Simulation summary

When Ca10(O2)(PO4)6 [P-3] is calculated with r2SCAN meta-GGA, the u_rms of Ca along c at 298 K is 0.078 angstrom, the rms displacement of Ca perpendicular to c at 298 K is 0.091 angstrom, the u_rms of P along c at 298 K is 0.070 angstrom, the rms displacement of P perpendicular to c at 298 K is 0.071 angstrom, the u_rms of O along c at 298 K is 0.101 angstrom and the rms displacement of O perpendicular to c at 298 K is 0.104 angstrom.